Compound; Symmetry; Functional; Remark; ΔE_mix vs. R3m Cd₂SeTe and R3m Cd₂STe [meV atom⁻¹]
monoclinic Cd₈SSe₃Te₄; Pm; r²SCAN; doubtful: it includes the strain energy of another functional's geometry; 0.497